Computed values

* otherwise H-covered Si(001)-2×1, band of the antisymmetric Si-H stretch of SiH3 bonded to Ge (2 modes per cell) at the reacting site after the step SiH3Cl(g) → SiH3* + Cl* (at neighbouring atoms of two dimers in one row (bare Ge and bare Ge)), 2.4 nm² cell: r2SCAN+rVV10 (remark: the product may have lower forms) harmonic vibrational frequency (intensity-weighted average) 2228 1/cm, fundamental frequency in the Morse oscillator model 2152 1/cm, harmonic frequency with H replaced by D 1610 1/cm
* α-cristobalite SiO2(101) with 4.9 single silanols per nm², band of the antisymmetric deformation of CH3 bonded to C (2 modes per cell) at the reacting site after the step O-H* + Ru(EtCp)(dmpd) → O-Ru(EtCp)* + Hdmpd (dmpd = 2,4-dimethylpentadienyl), 1.6 nm² cell: rev-vdW-DF2 (remark: such values missed their lab check in r2SCAN+rVV10; the product may have lower forms) harmonic vibrational frequency (intensity-weighted average) 1453 1/cm